Computed values

Task: estimate the WC result for Ag4Al [Immm] (at 15 GPa).
Answer: calculated energy band gap 0.00 eV

Q: What does HSEsol+SOC give for Ni₂AuCd [No. 123] (uniaxially strained by +1% along [100], zero transverse strain)?
A: The calculated energy band gap is 0.00 eV.